Computed values

crystal; space group; case; theory; remark; Ea(O2(g) dissociative adsorption, RPBE) [eV]; activation barrier Ea for O2(ads) dissociation calculated with the RPBE functional [eV]; RPBE energy of the O2 dissociation transition state relative to the gas-phase molecule and clean surface [eV]; dissociative chemisorption energy of O2 with fragments on neighbouring sites at the RPBE level [eV]
CoPdPt; R-3m; (0001) surface; RPBE; on the Pd side of (0001), next to Pd; 0.58; 0.84; 0.58; -1.06
intermetallic CoPdPt2 (0001); R-3m; -; RPBE; on the Pd side of (0001), next to Pd; 0.67; 0.85; 0.67; -0.94